crystal & space group & system & functional & remark & result & observed \\
\hline
NdNiO3 & Pm-3m & - & PET-OMat-S (machine-learned potential) & not the ground state & shear modulus (VRH average) 93.20 GPa; E$_{Hill}$ 234.9 GPa; ω$_{max}$(Γ) of the simulation cell 659.3 cm^-1; ν (Hill average) 0.260; longitudinal wave speed c$_L$ in a polycrystal 6.205 km s⁻¹; transverse sound velocity v$_t$ of the polycrystalline aggregate 3.532 km s⁻¹ & - \\
AlIn$_2$GaO$_6$ & R3, no. 146 & - & MACE-MPA-0 (machine-learned potential) & - & shear modulus (VRH average) 79.49 GPa; E$_{Hill}$ 207.9 GPa; c$_{11}$ 314.4 GPa; c$_{12}$ 152.3 GPa; c$_{13}$ 109.7 GPa; c$_{33}$ 262.9 GPa & - \\
Hg$_6$SSe$_5$ & P3m1, no. 156 & - & AM05 & doubtful & shear modulus (VRH average) 16.67 GPa; E$_{Hill}$ 45.96 GPa; c$_{33}$ 90.18 GPa; c$_{44}$ 14.68 GPa; transverse sound velocity v$_t$ of the polycrystalline aggregate 1.442 km s⁻¹; θ$_D$ from elastic constants 159.3 K & - \\
rutile TiO$_2$ & P4$_2$/mnm, no. 136 & - & CHGNet 0.3.0 (machine-learned potential) & - & shear modulus (VRH average) 91.07 GPa; E$_{Hill}$ 236.7 GPa; c$_{11}$ 246.9 GPa; c$_{12}$ 160.6 GPa; c$_{13}$ 149.6 GPa; c$_{33}$ 388.4 GPa & shear modulus 112.4 GPa (rutile, ultrasonic), Young's modulus 293 GPa (rutile), C11 266 GPa (rutile, single crystal), C12 178 GPa (rutile, single crystal, 298 K, adiabatic), C13 146 GPa (rutile, 298 K), C33 483.95 GPa (rutile, single crystal, 298 K) \\
Cu$_2$InGaO$_4$ & P$\bar{3}$m1, no. 164 & - & DFT-PBEsol & - & shear modulus (VRH average) 43.65 GPa; E$_{Hill}$ 119.1 GPa; c$_{11}$ 188.1 GPa; c$_{12}$ 86.18 GPa; c$_{13}$ 110.8 GPa & - \\
ZnCuSi & P$\bar{6}$2m, no. 189 & - & SevenNet-0 (machine-learned potential) & - & shear modulus (VRH average) 7.67 GPa; E$_{Hill}$ 22.51 GPa; c$_{11}$ 131.4 GPa; c$_{12}$ 113.1 GPa; c$_{13}$ 97.76 GPa; c$_{33}$ 138.7 GPa & - \\
ZnSe & F-43m & on the lattice of ZnS & DFT-PBEsol & - & shear modulus (VRH average) 24.68 GPa; E$_{Hill}$ 69.43 GPa; c$_{11}$ 142.2 GPa; c$_{12}$ 114.7 GPa; c$_{44}$ 36.51 GPa & unstrained ZnSe (zincblende, F-43m): Young's modulus 67 GPa \\
B2 ScRh & Pm-3m & - & DFT-PBEsol & - & shear modulus (VRH average) 57.15 GPa; E$_{Hill}$ 152.6 GPa; c$_{11}$ 223.7 GPa; c$_{12}$ 119.0 GPa; c$_{44}$ 60.61 GPa; ν (Hill average) 0.335 & - \\